DFT results

amorphous In-Ga-O with In:Ga = 1:1, O atom (neighbours Ga at 1.81 Å (which has 4 O), In at 2.11 Å (6 O), In at 2.16 Å (6 O)), quenched structure 2 without defects, reorganized into a lower-energy form, spectrum broadened by 1 eV, energy scale aligned using the measured ZnO peak by LAK with a full core hole on r²SCAN geometries (remark: such values missed their lab check; a learned potential made the glass) → onset of the O K-edge absorption (where the cross-section reaches 0.25 Mb) 531.64 eV, centroid of the O K-edge absorption (over 528 to 548 eV) 538.29 eV, peak energy of the O K-edge absorption (1st of 2 peaks) 533.8 eV, peak energy of the O K-edge absorption (2nd of 2 peaks) 539.3 eV
am-InGaZnO4, O atom (neighbours Zn at 1.91 Å (which has 4 O), In at 2.09 Å (5 O), In at 2.18 Å (6 O), In at 2.27 Å (6 O)), sample 4, generated by quenching, no defect introduced, smeared by 1 eV, energy axis anchored to the peak position measured for ZnO by r²SCAN with a full core hole (remark: such values missed their lab check; a learned potential made the glass) → onset of the O K-edge absorption (where the cross-section reaches 0.25 Mb) 532.13 eV, centroid of the O K-edge absorption (over 528 to 548 eV) 538.47 eV, peak energy of the O K-edge absorption (1st of 3 peaks) 534.1 eV, peak energy of the O K-edge absorption (2nd of 3 peaks) 537.2 eV, peak energy of the O K-edge absorption (3rd of 3 peaks) 539.7 eV
non-crystalline In–Ga–Zn oxide with [In]:[Ga]:[Zn] = 5:1:6, O atom (of a hydroxyl; neighbours Zn at 2.02 Å (which has 4 O), In at 2.13 Å (5 O), In at 2.52 Å (6 O); H at 1.014 Å; 1.01 Å from the defect) at interstitial H (charge +1; as a hydroxyl; nearest metals Zn at 2.5 Å, In at 2.5 Å, Ga at 2.6 Å, Zn at 2.7 Å and Zn at 3.0 Å), 1 eV broadening, energies calibrated against the measured ZnO peak by LAK with a full core hole on r²SCAN geometries (remark: such values missed their lab check; a learned potential made the glass; includes a lasting rearrangement of the glass) → onset of the O K-edge absorption (where the cross-section reaches 0.25 Mb) 532.62 eV, centroid of the O K-edge absorption (over 528 to 548 eV) 539.50 eV, peak energy of the O K-edge absorption (1st of 2 peaks) 533.7 eV, peak energy of the O K-edge absorption (2nd of 2 peaks) 539.0 eV
non-crystalline In–Ga–Zn oxide with [In]:[Ga]:[Zn] = 1:3:2, O atom (neighbours Ga at 1.85 Å (which has 4 O), Ga at 1.93 Å (4 O), Ga at 2.05 Å (5 O)), sample 2, generated by quenching, no defect introduced, smeared by 1 eV, energy axis anchored to the peak position measured for ZnO by r²SCAN with a full core hole (remark: such values missed their lab check; a learned potential made the glass) → onset of the O K-edge absorption (where the cross-section reaches 0.25 Mb) 532.67 eV, centroid of the O K-edge absorption (over 528 to 548 eV) 538.55 eV, peak energy of the O K-edge absorption (1st of 3 peaks) 534.5 eV, peak energy of the O K-edge absorption (2nd of 3 peaks) 537.6 eV, peak energy of the O K-edge absorption (3rd of 3 peaks) 541.1 eV
non-crystalline In–Ga–Zn oxide with [In]:[Ga]:[Zn] = 1:2:1, O atom (neighbours Ga at 1.84 Å (which has 5 O), Ga at 1.87 Å (5 O), In at 2.08 Å (5 O)), sample 3, generated by quenching, no defect introduced, smeared by 1 eV, energy axis anchored to the peak position measured for ZnO by LAK with a full core hole on r²SCAN geometries (remark: such values missed their lab check; a learned potential made the glass) → onset of the O K-edge absorption (where the cross-section reaches 0.25 Mb) 532.37 eV, centroid of the O K-edge absorption (over 528 to 548 eV) 538.95 eV, peak energy of the O K-edge absorption (1st of 3 peaks) 534.1 eV, peak energy of the O K-edge absorption (2nd of 3 peaks) 538.2 eV, peak energy of the O K-edge absorption (3rd of 3 peaks) 540.4 eV
amorphous In-Ga-Zn oxide (In:Ga:Zn = 4:1:1), random O atom, defect-free by LAK with a full core hole on r²SCAN geometries (remark: such values missed their lab check; a learned potential made the glass) → onset of the O K-edge absorption (where the cross-section reaches 0.25 Mb, with 1 eV broadening, calibrated to ZnO's measured peak, mean over 32 sites) 531.79 eV, onset of the O K-edge absorption (where the cross-section reaches 0.25 Mb, with 1 eV broadening, calibrated to ZnO's measured peak, lowest of 32 sites) 530.98 eV, onset of the O K-edge absorption (where the cross-section reaches 0.25 Mb, with 1 eV broadening, calibrated to ZnO's measured peak, highest of 32 sites) 532.73 eV, scatter (1σ) of the onset of the O K-edge absorption (over 32 sites) 0.45 eV, onset of the O K-edge absorption (where the cross-section reaches 0.25 Mb, with 1 eV broadening, calibrated to ZnO's measured peak, mean over the 7 sites where it's bonded to 2 In and 1 Ga) 531.88 eV, onset of the O K-edge absorption (where the cross-section reaches 0.25 Mb, with 1 eV broadening, calibrated to ZnO's measured peak, mean over the 3 sites where it's bonded to 2 In, 1 Ga and 1 Zn) 531.88 eV
amorphous In-Ga-Zn oxide (In:Ga:Zn = 4:2:3), O atom (neighbours Ga at 1.81 Å (which has 4 O), Ga at 1.85 Å (4 O), Zn at 2.13 Å (4 O), In at 2.35 Å (6 O); 3.1 Å from the defect) at an O vacancy (charge +2; the missing O was bonded to 1 In, 1 Ga and 2 Zn; nearest metals Zn at 2.3 Å, Zn at 2.3 Å, Ga at 2.9 Å, Ga at 3.2 Å and In at 3.7 Å), 1 eV broadening, energy scale calibrated to ZnO's measured peak by LAK with a full core hole on r²SCAN geometries (remark: such values missed their lab check; a learned potential made the glass; includes a lasting rearrangement of the glass) → onset of the O K-edge absorption (where the cross-section reaches 0.25 Mb) 532.82 eV, centroid of the O K-edge absorption (over 528 to 548 eV) 538.75 eV, peak energy of the O K-edge absorption (1st of 2 peaks) 534.9 eV, peak energy of the O K-edge absorption (2nd of 2 peaks) 541.5 eV
non-crystalline In–Ga–Zn oxide with [In]:[Ga]:[Zn] = 1:3:6, O atom (neighbours Ga at 1.88 Å (which has 4 O), Zn at 1.98 Å (4 O), Zn at 2.10 Å (4 O), In at 2.25 Å (5 O)), sample 2, generated by quenching, no defect introduced, smeared by 1 eV, energy axis anchored to the peak position measured for ZnO by LAK with a full core hole on r²SCAN geometries (remark: such values missed their lab check; a learned potential made the glass) → onset of the O K-edge absorption (where the cross-section reaches 0.25 Mb) 532.29 eV, centroid of the O K-edge absorption (over 528 to 548 eV) 538.28 eV, peak energy of the O K-edge absorption (1st of 3 peaks) 533.9 eV, peak energy of the O K-edge absorption (2nd of 3 peaks) 537.2 eV, peak energy of the O K-edge absorption (3rd of 3 peaks) 542.5 eV
amorphous In-Zn oxide (In:Zn = 1:3), O atom (neighbours Zn at 1.91 Å (which has 3 O), Zn at 2.00 Å (4 O), Zn at 2.01 Å (4 O), In at 2.14 Å (5 O); 3.08 Å from the defect) at an O vacancy (charge +2; the missing O was bonded to 2 In and 2 Zn; nearest metals In at 2.2 Å, Zn at 2.5 Å, Zn at 2.5 Å, In at 2.7 Å and In at 3.2 Å), 1 eV broadening, energy scale calibrated to ZnO's measured peak by r²SCAN with a full core hole (remark: such values missed their lab check; a learned potential made the glass) → onset of the O K-edge absorption (where the cross-section reaches 0.25 Mb) 531.87 eV, centroid of the O K-edge absorption (over 528 to 548 eV) 538.69 eV, peak energy of the O K-edge absorption (1st of 2 peaks) 533.8 eV, peak energy of the O K-edge absorption (2nd of 2 peaks) 541.9 eV
non-crystalline In–Ga–Zn oxide with [In]:[Ga]:[Zn] = 5:1:3, O atom (of a hydroxyl; neighbours Zn at 2.03 Å (which has 4 O), Zn at 2.08 Å (4 O), In at 2.28 Å (6 O); H at 0.996 Å; 1.0 Å from the defect) at interstitial H (charge +1; as a hydroxyl; nearest metals Zn at 2.3 Å, Zn at 2.6 Å, In at 2.6 Å, In at 2.6 Å and Ga at 2.8 Å), 1 eV broadening, energies calibrated against the measured ZnO peak by r²SCAN with half a core hole (remark: such values missed their lab check; a learned potential made the glass) → onset of the O K-edge absorption (where the cross-section reaches 0.25 Mb) 533.76 eV, centroid of the O K-edge absorption (over 528 to 548 eV) 539.93 eV, peak energy of the O K-edge absorption (the only peak) 539.7 eV
non-crystalline In–Ga–Zn oxide with [In]:[Ga]:[Zn] = 10:1:1, O atom (neighbours In at 2.08 Å (which has 5 O), In at 2.20 Å (5 O), In at 2.27 Å (6 O)), sample 1, generated by quenching, no defect introduced, smeared by 1 eV, energy axis anchored to the peak position measured for ZnO by r²SCAN with half a core hole (remark: such values missed their lab check; a learned potential made the glass) → onset of the O K-edge absorption (where the cross-section reaches 0.25 Mb) 530.90 eV, centroid of the O K-edge absorption (over 528 to 548 eV) 538.03 eV, peak energy of the O K-edge absorption (1st of 4 peaks) 533.0 eV, peak energy of the O K-edge absorption (2nd of 4 peaks) 538.3 eV, peak energy of the O K-edge absorption (3rd of 4 peaks) 543.6 eV, peak energy of the O K-edge absorption (4th of 4 peaks) 546.2 eV
non-crystalline In–Ga–Zn oxide with [In]:[Ga]:[Zn] = 1:1:2, O atom (neighbours Ga at 1.81 Å (which has 4 O), In at 2.04 Å (5 O), In at 2.17 Å (6 O)), quenched structure 4 without defects, reorganized into a lower-energy form, spectrum broadened by 1 eV, energy scale aligned using the measured ZnO peak by r²SCAN with half a core hole (remark: such values missed their lab check; a learned potential made the glass) → onset of the O K-edge absorption (where the cross-section reaches 0.25 Mb) 531.98 eV, centroid of the O K-edge absorption (over 528 to 548 eV) 538.82 eV, peak energy of the O K-edge absorption (1st of 2 peaks) 535.5 eV, peak energy of the O K-edge absorption (2nd of 2 peaks) 540.5 eV